AlGaN<sub>2</sub> [P3m1, no. 156] (-1% equibiaxial strain in (11-20)) was studied in GGA-PBEsol, where its cell parameter a equals 3.130 Å, its c equals 5.049 Å, its ρ equals 4.795 g/cm3, its mean nearest-neighbour distance equals 1.899 Å, its shortest bond length from Ga to its first coordination sphere equals 1.925 Å and its maximum first-shell bond length around gallium equals 1.950 Å.